Zn8(NH2)3(OH)2F11 (No. 1); HSE06; energy of formation -1.61 eV/atom
Zn8Ga4TaSb3N16 (No. 81); r2SCAN; energy of formation -0.28 eV/atom